Within one-shot HSE06 on r2SCAN+rVV10 orbitals and geometries, a vacuum-separated Hf0.5Zr0.5O2 (010) slab containing 6 cation layers and constructed from the monoclinic structure (space group P21/c) (alternating Hf/Zr layers, coverage of 2 NH3 per 27 Å² surface cell on each side) (remark: not checked against measurements; sensitive to the arrangement of H; the k-mesh can miss a band edge) is found to have an electron affinity (E_vac − bulk E_C), higher-E_vac face of 0.09 eV and an electron affinity χ of the lower-E_vac face, referenced to the bulk conduction band minimum of 0.01 eV.

Within one-shot HSE06 on r2SCAN+rVV10 orbitals and geometries, a vacuum-separated HfO2 (001) slab containing 6 cation layers and constructed from the monoclinic structure (space group P21/c) (surface loading of 4 H2O for every 26 Å² of each face) (remark: not checked against measurements; some molecules are loosely bound and turn easily; sensitive to the arrangement of H; the k-mesh can miss a band edge) is found to have an electron affinity (EA) based on the bulk conduction band edge, averaged over the top and bottom surfaces of 1.71 eV.

an unsupported (112) nanosheet comprising 8 cationic layers of t-ZrO2 (P42/nmc) (indexing cell 3.6 Å × 3.6 Å × 5.2 Å, H2O uptake of 3 per 37 Å² per side) was studied in one-shot HSE06 on r2SCAN+rVV10 orbitals and geometries (remark: not checked against measurements; it may have no barrier to the lower form; some molecules are loosely bound and turn easily; sensitive to the arrangement of H; only metastable; the k-mesh can miss a band edge), where its electron affinity (EA) based on the bulk conduction band edge, averaged over the top and bottom surfaces equals 2.16 eV.